{"compound": "zircon-type HfSiO4", "system": "interstitial H neighboring P at the Si position, q = 0, point group Cs", "method": "PBEsol at r2SCAN's lattice", "bond length P-H (at the defect) [Å]": 1.410}
{"compound": "NiSi", "space_group": "Pnma", "system": "MnP-type structure, axes b < a < c, in tension along [010], other stresses relaxed", "method": "DFT-r2SCAN", "strain energy (at 18.8% tensile strain) [meV/atom]": 125.6, "strain energy (at 20% tensile strain) [meV/atom]": 136.4}
{"compound": "180° DW on (010) in o-Hf0.5Zr0.5O2 (Pca21)", "system": "with the tetragonal pattern reversed and the polar layers in register, which is locally Pbca, cations ordered in planes that alternate along c, at +2% biaxial strain across the polar axis", "method": "r2SCAN+rVV10", "mean bond length of Hf (inside a domain) [Å]": 2.164, "mean bond length of Zr (inside a domain) [Å]": 2.180, "mean bond length of Hf (at the wall) [Å]": 2.161, "mean bond length of Zr (at the wall) [Å]": 2.176, "mean bond length of Hf (at the moving wall's transition state) [Å]": 2.153, "mean bond length of Zr (at the moving wall's transition state) [Å]": 2.168}
{"compound": "AlF2I* → AlF2* + I* on Al/Ir-terminated IrAl(110)", "method": "optB88-vdW//rev-vdW-DF2", "remark": "the same calculation in rev-vdW-DF2 missed its lab check; DFT didn't follow the whole path", "energy of the transition state relative to the gas-phase reactant [eV]": -2.58}
{"compound": "β-Si3N4", "space_group": "P63/m", "system": "N on Si's site, charge -1, C1 symmetry, local vibrational mode: the highest of 2 found about its light atoms, mainly a stretch of N-N", "method": "DFT-r2SCAN", "remark": "the defect has a further local mode, which wasn't calculated; may lie within the host's longitudinal optical band", "harmonic wavenumber [cm-1]": 1133}
{"compound": "La–Ce co-doped polar o-phase ZrO2 (Pca2_1) with La on 12.5% and Ce on 6.25% of cation sites, compensated by vacancies on 3.12% of O sites", "system": "cell and ions relaxed to zero stress, single Zr26La4Ce2O62 SQS cell", "method": "r2SCAN+rVV10", "remark": "the polar phase is strongly distorted", "effective coordination number of O": 3.3, "mean bond length of O [Å]": 2.170}
{"compound": "elementary step Ru(CH2CHCHCH2)(CO)3* + O* → Ru(CH2CHCHCH2)(CO)2* + CO2* on Ru(0001)", "method": "rev-vdW-DF2", "remark": "this method missed its lab check; the saddle is only one stage's, and another may be higher; DFT didn't follow the whole path", "activation barrier from the separately adsorbed reactants [eV]": 2.25}
{"compound": "amorphous InGaZnO4 (cooled at 3 K/ps)", "system": "O atom (bonded to 2 In and 1 Zn at 1.88 to 2.05 Å), defect-free, quenched sample 4", "method": "r2SCAN with semicore states", "remark": "such values missed their lab check; a learned potential made the glass", "quadrupole coupling C_Q of ¹⁷O [MHz]": 5.12}
{"compound": "gaseous Sn(OH)4", "system": "name: tetrahydroxotin", "method": "ωB97M-V//ωB97X-D3(BJ)", "change in the cation's energy on relaxing from the neutral's geometry [eV]": -1.05, "change in the anion's energy on relaxing from the neutral's geometry [eV]": -0.89}
{"compound": "amorphous In-Zn-O with In:Zn = 1:5", "system": "In atom (neighbours O at 2.10, 2.11, 2.18, 2.22 and 2.34 Å; nearest metal Zn at 3.01 Å; 6.63 Å from the defect) at an O vacancy (charge +1; the missing O was bonded to 2 In and 2 Zn; nearest metals Zn at 2.0 Å, In at 2.3 Å, Zn at 2.5 Å, In at 2.9 Å and Zn at 3.3 Å)", "method": "LAK on r2SCAN geometries", "remark": "a learned potential made the glass; it may ionize in a larger cell; this form is never the stable one in HSE06", "net s spin on the atom (in its PAW sphere) [electrons]": 0.003, "net p spin on the atom (in its PAW sphere) [electrons]": 0.000, "net d spin on the atom (in its PAW sphere) [electrons]": 0.000}
{"compound": "CuAu-I ordered InGaAs2", "space_group": "P-4m2", "system": "vacancy of As next to interstitial H, In and Ga in alternate (001) planes (the real alloy is mostly random), charge 0, atom: As with 2 Ga at 2.41 to 2.49 Å and 2 In at 2.65 to 2.66 Å, 4.0 Å from the defect", "method": "DFT-r2SCAN", "remark": "the vacancy's electrons may be shared out unevenly", "Bader charge of As (ground state) [e]": -0.69, "change in the Bader charge of As (from the perfect crystal) [e]": 0.00}
{"compound": "AlFCl + H channel of gas-phase AlHFCl dissociation", "method": "B2GP-PLYP-D3(BJ)//ωB97X-D3(BJ)", "remark": "not checked against measurements", "bond dissociation energy at 0 K [eV]": 3.52}
{"compound": "O vacancy with added N near the amorphous SiO2/amorphous InGaZnO4 interface", "system": "within non-crystalline SiO2, 0.3 Å from interface no. 1", "method": "DFT-HSE06", "remark": "one site in one model", "net spin moment (charge state +1) [μB]": 0.00, "length of the N atom's shortest bond, to O (charge state +1) [Å]": 1.473, "intrinsic atomic orbital (IAO) charge of the N atom (charge state +1) [e]": -0.75}
{"compound": "gas-phase ion-pair formation e⁻ + AlCl(OtBu) → Al(OtBu)⁺ + Cl⁻ + e⁻", "method": "CCSD(T)//ωB97X-D3(BJ)", "remark": "not checked against measurements", "thermochemical threshold energy at 0 K [eV]": 7.95}
{"compound": "clean TiN(100)", "system": "reaction [C4H3S]* + Ru(EtCp)2 → EtCp* + [C4H3S]Ru(EtCp)* (Ru(EtCp)2 = bis(ethylcyclopentadienyl)ruthenium) at a full inhibitor layer of thiophene (bound by thiophene → C4H3S* + ½ H2; 3.9 per nm²), less one molecule per cell,, 1.78 nm² slab cell, gas phase at 10 Pa", "method": "transition-state theory on rev-vdW-DF2//r2SCAN+rVV10", "remark": "not checked against measurements; from a constrained structure, not a true saddle; with estimated vibrations", "log10 of the rate constant of the reaction from the adsorbed state in s⁻¹ (250 °C)": -22.2}
{"compound": "reaction Co(CH3N(CH3)CH2CHN(CH3)CH3)* → Co* + CH3N(CH3)CH2CHN(CH3)CH3* on Al/Co-terminated CoAl(110)", "method": "rev-vdW-DF2", "Co-N distance in the transition state (breaking bond) [Å]": 2.65, "magnitude of the transition state's imaginary frequency (rigid slab) [cm-1]": 92, "net Bader charge on the adsorbate in the transition state [e]": -0.64, "zero-point correction to the forward barrier [eV]": -0.04}
{"compound": "the gas-phase dissociation nBu → nPr + CH2", "system": "parent molecule: butyl radical", "method": "ωB97M-V//ωB97X-D3(BJ)", "remark": "not checked against measurements", "bond dissociation energy at 0 K [eV]": 4.20}
{"compound": "transition state of the gas-phase reaction Al(CH3CH(CH3)O)(CH3)2 + SiH3OH → Al(CH3CH(CH3)O)(OSiH3)(CH3) + CH4", "system": "singlet path; second reactant: a molecular model of a lone silanol, in its smallest model; surface modeled: silica", "method": "ωB97X-D3(BJ)", "Al-C distance (breaking bond) [Å]": 2.10, "Al-C Mayer bond order (breaking bond)": 0.74, "H-O distance (breaking bond) [Å]": 1.15, "H-O Mayer bond order (breaking bond)": 0.50, "Al-O distance (forming bond) [Å]": 1.89, "Al-O Mayer bond order (forming bond)": 0.57}
{"compound": "surface reaction Zn(C2H5)2F(ads) + MoO2F(ads) → MoO2(C2H5)F(ads) + Zn(C2H5)F(ads) on Mo(110)", "method": "harmonic transition-state theory on rev-vdW-DF2", "remark": "this method missed its lab check on barriers; a bond is so stretched that an adsorbate may be little more than its pieces; the barrier may be far too high, as the path may not begin at the reactant's lowest pose; only an estimate, as no saddle converged", "log10 of the forward rate constant in s⁻¹ (200 °C, per site at unit coverages)": 0.5, "log10 of the forward rate constant in s⁻¹ (300 °C, per site at unit coverages)": 2.7, "log10 of the forward rate constant in s⁻¹ (400 °C, per site at unit coverages)": 4.3}
{"compound": "Ga-Gd co-doped wurtzite AlN with 12.5% Ga and 12.5% Gd on the cation sites", "system": "cell and ions relaxed to zero stress, single Al36Ga6Gd6N48 SQS cell", "method": "DFT (LDA)", "longitudinal sound speed along c at open circuit [km/s]": 8.41}
{"compound": "reaction in which the OH⁻ anion, accompanied by the N(CH3)4⁺ cation, splits the Si–C bond of Si(OH)3–CH3 (a cluster model of a low-permittivity organosilicate) in water", "system": "associative mechanism, 3 additional explicit waters, preformed etchant complex at 1 mol/L", "method": "PBE0-D3(BJ)/SMD//B3LYP-D4", "remark": "this method missed its lab check; B3LYP-D4 and ωB97M-V disagree, so the saddle may be misplaced", "Gibbs energy barrier at 25 °C (largest rise from the reactants or any minimum reached first) [kJ/mol]": 131.0, "log10 of the Eyring rate per bond in s⁻¹ (25 °C, 1 mol/L of preassociated etchant)": -10.2}
{"compound": "monoclinic (P21/c) HfO2 with Y on 6.25% of the cation sites and compensating vacancies on 1.56% of the O sites", "system": "clamped to the polar phase's (001) plane at +3% biaxial strain, in its own lowest orientation, one quasi-random Hf30Y2O63 cell", "method": "DFT-r2SCAN", "remark": "not checked against measurements", "shortest edge of the pseudocubic cell [Å]": 5.109, "middle edge of the pseudocubic cell [Å]": 5.197, "longest edge of the pseudocubic cell [Å]": 5.419}
{"compound": "the aqueous cleavage of the Si-N bond of Si(CH2SiH3)(OH)2-NHSiH3 (a cluster model of SiCN) by OH⁻", "system": "3 further explicit waters, etchant at 1 mol/L, associative path", "method": "ωB97M-V/SMD//B3LYP-D4", "remark": "this method missed its lab check", "Gibbs energy of the reactant complex relative to the separated reactants (25 °C) [kJ/mol]": -10.4, "Gibbs energy of the first transition state relative to the separated reactants (Si-O forms, 25 °C) [kJ/mol]": 52.7, "Gibbs energy of the intermediate relative to the separated reactants (adduct, 25 °C) [kJ/mol]": 27.5, "Gibbs energy of the second transition state relative to the separated reactants (Si-N breaks and H transfer, 25 °C) [kJ/mol]": 62.9, "Gibbs energy of the product complex relative to the separated reactants (25 °C) [kJ/mol]": -40.6}
{"compound": "bare W(110) surface", "system": "O atom (in C8H8O2Ru; bonded to C, and to W of the surface; one of 2 alike) of reacted tricarbonyl(1,3-cyclohexadiene)ruthenium (split into C8H8O2Ru (on W) and CO (on W)), surface concentration Γ = 0.88 nm⁻²", "method": "PBEsol ΔSCF on r2SCAN+rVV10 geometries", "remark": "its lab check passed, but had no case like this; other products may be lower", "core-level O 1s binding energy (from the Fermi level, calibrated to one measured line) [eV]": 530.91}